Computed values

the reaction Rh(C2H4)2(acac)* → Rh(C2H4)2* + acac* on Rh(111) precovered with 1.3 acac per nm², 1.57 nm² cell, acac: acetylacetonate
functional: rev-vdW-DF2
stretched Rh-O bond length in the TS geometry (bond breaking): 2.41 Å
TS imaginary mode frequency with a frozen slab (absolute value): 33 cm^-1
net Bader charge on the adsorbate in the activated complex: -0.43 e
change in forward activation energy on including zero-point energy: -0.04 eV